We ran r²SCAN+rVV10 on Rb2CaCl4 (space group I4/mmm, #139) and found that its lowest optical vibration at Γ is 30 cm⁻¹, its highest vibration at Γ, with the longitudinal shift is 353 cm⁻¹ and its mean frequency of the polar vibrations is 33 cm⁻¹.